Computed values

Calculations on the decomposition of chemisorbed or physisorbed CH3CH(CH3)CH3 to surface-bound CH3C(CH3)CH3 and H on N/Ti-terminated TiN(100) with optB88-vdW//rev-vdW-DF2 (remark: the same calculation in rev-vdW-DF2 missed its lab check) yield an E_a from the adsorbed reactant of 1.62 eV and a transition-state energy relative to the gas-phase reactant of 1.10 eV. Calculations on gaseous HfClBr2 (name: dibromochlorohafnium) with CCSD(T)//ωB97X-D3(BJ) (remark: not checked against measurements) yield a vertical ionization energy of 7.84 eV, an adiabatic IE of 7.66 eV, a vertical first electron affinity of 1.42 eV, an adiabatic electron affinity EA_ad of 1.48 eV and a vertical detachment energy of the anion of 1.56 eV. With r2SCAN, we obtain for an O atom (bonded to 4 Zn; 3.81 Å from the defect) at interstitial H (charge -1; as H on metal; nearest metals Zn at 1.6 Å, Zn at 1.8 Å, Zn at 2.6 Å, Ga at 2.9 Å and Zn at 3.2 Å) in amorphous Ga-Zn oxide (Ga:Zn = 1:5) (remark: not checked against measurements; a learned potential made the glass; usually not the lowest form at this charge; without the cell's charged background, about 0.2 eV higher per unit of positive charge; with the core hole its sign may differ) an initial-state O 1s core-level shift (CLS) from the mean O binding energy in the defect-free film of -0.43 eV and a defect-induced initial-state shift in the O 1s binding energy of the same atom of -0.07 eV. Calculations on gaseous Cu(OH)(dmap) (name: (1-dimethylamino-2-propoxo)(hydroxo)copper) with r2SCAN-D4//ωB97X-D3(BJ) (remark: not checked against measurements; a ground state's spin is unsure; the ion is at best metastable) yield an adiabatic IE of 7.82 eV. Calculations on a free-standing (-111) film of 8 cation layers cut from monoclinic (P21/c) ZrO2 (with 4 H2O taken up on each face per 44 Å² cell) with LDA on r2SCAN+rVV10 geometries (remark: not checked against measurements; some molecules are loosely bound and turn easily; sensitive to the arrangement of H) yield a vacuum-level difference ΔE_vac between the two sides (absolute value) of 0.05 eV. With transition-state theory on rev-vdW-DF2//r2SCAN+rVV10, we obtain for the reaction [C5H7O2]* + MoO2Br2 → Br* + [C5H7O2]MoO2Br at a full inhibitor layer of acetylacetone (enol) (bound by Hacac + NH2* → C5H7O2* + NH3; 3.4 per nm²) on amorphous Si3N4 with 4.3 NH2 and 4.3 NH per nm² (1.16 nm² cell, gas at 10 Pa) (remark: not checked against measurements; a higher saddle may lie on the way; its edge-sharing tetrahedra may be unusually reactive; one patch of a glass that a learned potential made; the slab has a lower form; with estimated vibrations) a log10 of the net rate per site in s⁻¹ at 250 °C, for this reaction in the absence of competing ones of -25.2, a log10 of the net rate per site in s⁻¹ at 400 °C, for this reaction in the absence of competing ones of -19.7 and a log10 of the net rate per site in s⁻¹ at 550 °C, for this reaction in the absence of competing ones of -16.1. With r2SCAN, we obtain for H_i-V_Ga in monoclinic Ga1 In1 O4 Zn1 (P2/m, no. 10) (Ga and Zn ordered in rows, charge -2) a QTAIM charge of a single O atom 1.4 Å away from the defect centre of -1.32 e, a QTAIM charge of a single O atom 2.0 Å away from the defect centre of -1.25 e, an avg. Bader charge (2 O sites, 2.4 Å from defect center) of -1.27 e, a QTAIM charge of a single O atom 2.8 Å away from the defect centre of -1.29 e, a QTAIM charge of a single Ga atom 2.9 Å away from the defect centre of 1.93 e and an avg. Bader charge (2 Zn sites, 2.9 Å from defect center) of 1.33 e. Calculations on charge-compensated Gd-doped tetragonal ZrO2 (P42/nmc) with Gd on 6.25% of cation sites and vacancies on 1.56% of O sites (clamped to the polar phase's (111) plane at -2% biaxial strain, in its own lowest orientation, one quasi-random Zr30Gd2O63 cell) with r2SCAN+rVV10 yield a mean Z* of Gd of 4.07 e, a mean Z* of Zr of 5.41 e and a mean Z* of O of -2.71 e. Calculations on the reaction Si-O + HCl → Si-Cl + H-O of one molecule with one Si-O bond in amorphous silicon oxycarbide with 9% C and no H (modelled as Si42C10O64) (at one 1.66 Å bond picked as typical, with the attacked Si bonded to 3 O and 1 C, and the leaving O to 2 Si at an angle of 129° to the bond, in the product) with r2SCAN+rVV10 (remark: the glass is a bond-switching model) yield a Si(attacked)–O(leaving) distance of 2.90 angstrom, a d(Si–Cl) between the attacked atom and the Cl from the molecule of 2.04 angstrom, a distance of the transferred hydrogen atom from the molecule's chlorine atom of 3.19 angstrom and a distance between the leaving O and the transferred H of 0.97 angstrom. With r2SCAN, we obtain for monoclinic (P21/c) Hf0.5Zr0.5O2 with Fe on 18.8% of the cation sites and compensating vacancies on 4.69% of the O sites (stress-free, one quasi-random Hf13Zr13Fe6O61 cell) (remark: not checked against measurements; an electronic state is unsure) a pseudocubic lattice parameter, shortest axis of 5.128 angstrom, a second-longest pseudocubic lattice parameter of 5.142 angstrom and a longest pseudocubic lattice constant of 5.298 angstrom. With PBE0-D3(BJ)//ωB97X-D3(BJ), we obtain for gaseous SeO2F2 (name: difluorodioxoselenium) (remark: this method's mean absolute error is over its lab check's limit) an adiabatic electron affinity EA_ad of 2.93 eV. Calculations on the gas-phase dissociation Al(nPr)Cl2⁻ → Al(nPr)Cl⁻ + Cl with ωB97M-V//ωB97X-D3(BJ) (remark: not checked against measurements) yield a dissociation energy at 0 K of 4.30 eV. Calculations on K on Si's site in 3C-SiC (F-43m) (charge +1, 2 unpaired electrons) with HSE06 (partly with r2SCAN force constants) + T-matrix (remark: not checked against measurements; the defect's scattering is probably a little low; a weak resonance can come from the cell's size; leaves out scattering by the defect's spin or reorientation) yield a ν_res for phonon scattering of 4.6 THz. With LAK on r2SCAN geometries, we obtain for an O atom (bonded to 2 In and 1 Ga; 3.55 Å from the defect) at an O vacancy holding one H (charge -1; as H on metal; the missing O was bonded to 2 In and 2 Zn; nearest metals Ga at 1.6 Å, In at 1.6 Å, Zn at 2.1 Å, Ga at 3.2 Å and Zn at 3.4 Å) in amorphous phase of In-Ga-Zn-O with 3:1:1 cation stoichiometry (remark: such values missed their lab check; a learned potential made the glass; it may ionize in a larger cell; metals trap two of the electrons, and in HSE06 such forms are almost never as stable as charge +1) a C_Q (e²qQ/h) of ¹⁷O of 4.98 MHz. With LDA, we obtain for rutile TiO2 with 2 Ga_Ti and 1 V_O per 8-f.u. cell (lowest arrangement found, (001) film at 0% biaxial strain, space group Cm, the ideal rutile cell's axes a ≤ b) (remark: the same calculation in PBEsol on the r2SCAN+rVV10 structure missed its lab check) an a-axis high-frequency permittivity ε_∞ of 6.14, an optical dielectric constant along the b axis of 6.14 and a clamped-ion dielectric constant in the c direction of 7.02. Calculations on the reaction O-H* + Hf(NMe2)4 → O-Hf(NMe2)3* + HNMe2 (Hf(NMe2)4 = tetrakis(dimethylamido)hafnium) at a full inhibitor layer of 2,2,6,6-tetramethyl-3,5-heptanedione (enol) (bound by Hthd + OH* → C11H19O2* + H2O; 1.4 per nm²) on amorphous SiO2 with 4.1×10¹⁴ OH/cm² (1.45 nm² cell) with ωB97M-V//r2SCAN+rVV10 (remark: not checked against measurements; from a constrained structure, not a true saddle; one patch of a glass that a learned potential made; the reference layer relaxed to a lower form; the slab has a lower form) yield an energy of the transition state with respect to the separated reactants of 0.19 eV and an E_a from the adsorbed state of 1.20 eV. Calculations on the reaction HBr(g) → Br(surface) + 1/2 H2(g) on clean Ru(0001) surface after uptake of 7.9 Br atoms/nm² (0.76 nm² cell) with RPBE//r2SCAN+rVV10 (remark: r2SCAN+rVV10 missed its lab check) yield a cumulative average reaction energy up to this coverage, starting from zero of -0.91 eV. Calculations on the gas-phase reaction SiF3(NEt2) → SiF2(NEt2) + F with a collision-limit estimate on PBE0-D3(BJ) (remark: not checked against measurements) yield a log10 of the upper-bound first-order rate constant (s⁻¹) in the high-pressure limit at 200 °C of -54.3, a log10 of the upper-bound first-order rate constant (s⁻¹) in the high-pressure limit at 300 °C of -41.8 and a log10 of the upper-bound first-order rate constant (s⁻¹) in the high-pressure limit at 400 °C of -33.0. Calculations on the etch step (*Ge)SiF3 → *GeF + SiF2(g) (SiF2 leaving; once the site has reacted with 2 F2; Ge in place of three of the site's Si neighbours) on dimer-reconstructed Si(100)-(2×1) surface with each dimer atom capped by one F (1.18 nm² cell) with RPBE//r2SCAN+rVV10 (remark: r2SCAN+rVV10 missed its lab check on desorption) yield an energy change of reaction through to fully separated products of 2.09 eV and a product desorption energy of -0.06 eV. Calculations on an inhibitor layer of phenylphosphonic acid (bound by PhPO3H2 → PC6H6O3* + ½ H2) on bare Cu(111) (1.48 nm² cell) with RPBE//r2SCAN+rVV10 (remark: r2SCAN+rVV10 missed its lab check on layers' densities and losses) yield a saturation packing density, limited by available sites or by a loss of over 1.2 eV in energy gain relative to the first molecule of 4.0 molecules per nm². With harmonic transition-state theory on r2SCAN+rVV10//rev-vdW-DF2, we obtain for CHCHCCH* → C2H2* + CHC* on Mo(110) (remark: the same calculation in rev-vdW-DF2 missed its lab check on barriers) a log10 of the forward rate constant in s⁻¹ at 200 °C of 9.0, a log10 of the forward rate constant in s⁻¹ at 300 °C of 9.7, a log10 of the forward rate constant in s⁻¹ at 400 °C of 10.2 and a log10(k_rev/s⁻¹) at 300 °C, per site at unit coverages of -0.2. With RPBE//rev-vdW-DF2, we obtain for Al(CH3)2 on Al-terminated θ-CuAl2(001) (remark: the same calculation in rev-vdW-DF2 missed its lab check) a formation energy, ΔE_form, using solid Al, CH4 gas and H2 gas as references of 1.39 eV. Calculations on the SiCl(CH3)2 adsorbate on Co(0001) with rev-vdW-DF2 (remark: some starts fell apart, so it may be short-lived) yield a net adsorbate charge (Bader partitioning of the electron density) of 0.01 e, an adsorbate-induced work function change, one adsorbate per 0.85 nm² of -0.54 eV and an upper end of the adsorbate's harmonic vibrational spectrum of 3014 cm^-1. With PBEsol, we obtain for C at the coincidence interface of Mo(110) with N-terminated WC-type TaN(0001) (one solute atom per 1.05 nm², matched at 15:14 surface cells, rotated by 0.4°, TaN strained by 1.4% and -0.7%) (remark: the same calculation in r2SCAN missed its lab check; an idealized interface, with no sites tried inside the TaN; the fracture surfaces are metastable) a ΔW_sep per solute atom (Rice-Wang), solute on the TaN fracture surface, negative for embrittlement of 1.48 eV.